HSE06 hybrid DFT gives Cs2HfSb2 [Ibam] a calculated minimum direct band gap of 0.90 eV and a calculated band gap including spin-orbit coupling of 0.78 eV. HSE06 hybrid DFT predicts that LaAgO2 [R-3m] has a calculated minimum direct band gap of 4.28 eV. PBE0 predicts that B2Ga5GdGe6H8Na8O24 [P-4, no. 81] has a calculated minimum direct band gap of 6.21 eV, a D_calc of 3.26 g/cm3 and a formation energy with respect to competing phases of 103 meV/atom. HSE06 hybrid DFT gives MgNOSe3Y3 [P21/m, no. 11] a calculated minimum direct band gap of 1.60 eV. HSE06 hybrid DFT gives Cd2ClP [I-42d, no. 122] a calculated minimum direct band gap of 2.04 eV and a calculated band gap including spin-orbit coupling of 1.95 eV. HSE06 hybrid DFT predicts that GeKO4Y [Pnma, no. 62] has a calculated minimum direct band gap of 5.72 eV. HSE06 hybrid DFT predicts that O6P2V [C2/c, no. 15] has a calculated minimum direct band gap of 4.14 eV. HSE06 hybrid DFT predicts that ordered Ba0.5Ca0.5O2 [P21/c, no. 14] has a calculated minimum direct band gap of 4.22 eV and a calculated band gap including spin-orbit coupling of 3.89 eV. HSE06 hybrid DFT gives La2Mo3S12 [P-421m, no. 113] a calculated minimum direct band gap of 1.69 eV. HSE06 hybrid DFT gives AgZnBeAlTe4 [Pc] a calculated minimum direct band gap of 2.60 eV. HSE06 hybrid DFT predicts that AlSbO4 [I41md] has a calculated minimum direct band gap of 3.52 eV. HSE06 hybrid DFT gives Ba3N2O12Si6 [P-3, no. 147] a calculated minimum direct band gap of 6.61 eV. HSE06 hybrid DFT predicts that La2NdCuAl2O9 [C2/c] (remark: 4f levels left out) has a calculated minimum direct band gap of 2.34 eV. HSE06 hybrid DFT predicts that ZrTe3O8 [Ia-3] has a calculated minimum direct band gap of 5.17 eV, a D_calc of 5.30 g/cm3 and a formation energy with respect to competing phases of -16 meV/atom. HSE06 hybrid DFT predicts that BaCaCdGa2GeO8 [Pc, no. 7] has a calculated minimum direct band gap of 4.20 eV. HSE06 hybrid DFT gives AsMgRb [P4/nmm, no. 129] a calculated minimum direct band gap of 1.95 eV and a calculated band gap including spin-orbit coupling of 1.77 eV.